At the r2SCAN+rVV10 level, a lone Ti ad-atom on Ir(100) shows an energy change on exchange with a surface atom of 0.397 eV.